Computed values

At the DFT (PBEsol) level, the neutral Vac_Ag defect (site 1 of 2) in Ag₄GeSb₃Te₈ [R3̄m] (32-atom cell, from the pure elements) shows an E_f of 0.13 eV.
According to r2SCAN+D3(BJ)-ATM, the neutral Vac_Zn defect (site 2 of 3) in Zn₆S₅Te [C2] (36-atom cell, from the pure elements) has an E_f of 4.13 eV.
According to DFT-LDA, the neutral Cᵢ defect in CsRbPtC₂ [P3m1] (30-atom cell, from the pure elements) (remark: doubtful: it includes the strain energy of another functional's geometry) has an E_f of 2.62 eV.
According to rev-vdW-DF2, the neutral Hᵢ defect in HfSnSi₂O₈ [Cmmm] (48-atom cell, from the pure elements) (remark: doubtful: it includes the strain energy of another functional's geometry) has an E_f of 2.08 eV.
At the vdW-DF2 level, the neutral Vac_Ag defect (site 2 of 2) in LaAu₁₀Ag₂ [P1̄] (26-atom cell, from the pure elements) (remark: doubtful: it includes the strain energy of another functional's geometry) shows an E_f of -1.05 eV.
At the MS0 level, a neutral Cr vacancy in CrAl [Fd-3m] (32-atom cell, Cr-rich) shows an E_f of 1.96 eV.
At the r2SCAN+rVV10 level, the neutral Vac_Sr defect (site 2 of 2) in Sr₂CaSnTe₄ [P2/m] (32-atom cell, from the pure elements) shows an E_f of 5.88 eV.
At the r2SCAN meta-GGA level, a neutral Nb vacancy in Nb2NiSi2 [Immm] (35-atom cell, from the pure elements) shows an E_f of 3.77 eV.
At the PET-MAD-S 1.6 (machine-learned potential) level, the neutral Vac_Zn defect (site 2 of 6) in BeZn₆S₄Te₃ [Cm] (28-atom cell, from the pure elements) shows an E_f of 2.40 eV.
According to DFT (PBEsol), the neutral Ca_Zn defect in CaZnGa₃ [I4̄m2] (25-atom cell, from the pure elements) has an E_f of 0.97 eV.
At the r2SCAN+SOC level, the neutral Inᵢ defect in ZrPtIn₅ [P4/mmm] (28-atom cell, from the pure elements) (remark: doubtful: it includes the strain energy of another functional's geometry) shows an E_f of 2.43 eV.
At the r2SCAN+D3(BJ)-ATM+SOC level, the neutral Ptᵢ defect in Ba₆IrPtAu₂ [R3] (30-atom cell, from the pure elements) (remark: doubtful: it includes the strain energy of another functional's geometry) shows an E_f of -1.06 eV.
According to HSE06 hybrid DFT, a neutral Te-on-Sn antisite in La4SnPTe2 [P2/m] (32-atom cell, from the pure elements) (remark: doubtful: it includes the strain energy of another functional's geometry) has an E_f of -1.83 eV.
At the HSE06 hybrid DFT level, the neutral N_C defect in Ti₂Nb₃CN₄ [P6̄m2] (40-atom cell, from the pure elements) (remark: doubtful: it includes the strain energy of another functional's geometry) shows an E_f of -2.38 eV.
According to r2SCAN+D3(BJ), the neutral Vac_O defect in H₂Cu₃O₂F₄ [P2₁/c] (44-atom cell, from the pure elements) (remark: not the ground state; doubtful: it includes the strain energy of another functional's geometry) has an E_f of 3.81 eV.
According to MACE-MPA-0 (machine-learned potential), the neutral Au_Sb defect in SrAu₄Sb [F4̄3m] (24-atom cell, from the pure elements) has an E_f of -0.05 eV.
According to HSE06 hybrid DFT, the neutral Vac_La defect (next to 1 As, 2 S and 3 Te) in La₈AsTe₄S₃ [R3̄m] (32-atom cell, from the pure elements) (remark: doubtful: it includes the strain energy of another functional's geometry) has an E_f of 2.70 eV.
At the DFT (PBEsol) level, the neutral Vac_In defect in Zr₂InC [R3̄m] (52-atom cell, from the pure elements) shows an E_f of 2.31 eV.
At the HSE06 hybrid DFT level, the neutral Vac_Ge defect (site 1 of 2) in ScGe₂TaO₈ [I4̄m2] (24-atom cell, from the pure elements) (remark: doubtful: it includes the strain energy of another functional's geometry) shows an E_f of 11.31 eV.
At the r2SCAN meta-GGA level, the neutral Vac_Co defect in W₃CoB₃ [Cmcm] (42-atom cell, from the pure elements) shows an E_f of 1.40 eV.
According to DFT (PBEsol), the neutral Vac_Au defect (site 2 of 3) in Pd₆Au₅Al [Immm] (24-atom cell, from the pure elements) (remark: doubtful: it relaxed to a cell whose proportions differ from the given one's by over 8%) has an E_f of 1.69 eV.
At the SevenNet-0 (machine-learned potential) level, the neutral Vac_Cu defect in LaCu₂F₈ [I422] (33-atom cell, from the pure elements) shows an E_f of 4.99 eV.
According to r2SCAN+D3(BJ)-ATM, a neutral Al interstitial in Au3GaAl2 [P21/m] (24-atom cell, from the pure elements) has an E_f of 1.44 eV.
At the r2SCAN+rVV10 level, the neutral Vac_Cl defect (8-fold site) in α-Y₂NCl₃ (24-atom cell, from the pure elements) (remark: doubtful) shows an E_f of 4.86 eV.
According to HSE06+D3(BJ), the neutral S_Se defect (site 3 of 3) in Pt₅S₄Se₃Te₃ [P1] (30-atom cell, from the pure elements) (remark: doubtful: it includes the strain energy of another functional's geometry) has an E_f of 0.01 eV.
At the PET-OMAD-S (machine-learned potential) level, the neutral Vac_S defect (site 1 of 4) in CdZn₃S₄ [R3m] (32-atom cell, from the pure elements) shows an E_f of 3.70 eV.
According to PET-OMat-S (machine-learned potential), a neutral Al-on-As antisite (site 2 of 4) in In4Al3As4Sb3 [Cm] (42-atom cell, from the pure elements) has an E_f of 1.88 eV.
According to r2SCAN meta-GGA, the neutral Pd_Hf defect in HfPd₂Au [P4/mmm] (32-atom cell, from the pure elements) has an E_f of 1.63 eV.
According to DFT (PBEsol), the neutral Vac_Sc defect (site 1 of 2) in Sc₃HfZn₄ [P4/mmm] (32-atom cell, from the pure elements) has an E_f of 2.23 eV.
At the rVV10 level, the neutral Vac_O defect in SrTaNO₂ [I4cm] (40-atom cell, from the pure elements) (remark: doubtful: it includes the strain energy of another functional's geometry) shows an E_f of 6.40 eV.
According to MACE-MPA-0+D3(BJ) (machine-learned potential), the neutral S_Ga defect (next to 1 In and 3 S) in In₆Ga₂Se₇S [P3m1] (48-atom cell, from the pure elements) has an E_f of 1.51 eV.
According to r2SCAN+rVV10, the neutral Va_Ni defect in SrVNiAs₂ [I4̄m2] (25-atom cell, from the pure elements) (remark: doubtful: it includes the strain energy of another functional's geometry) has an E_f of 1.11 eV.